DFT results

| compound | symmetry | system | functional | theoretical direct band gap [eV] |
|---|---|---|---|---|
| KCdCl3 | C2/c | no spin | r²SCAN+U | 4.21 |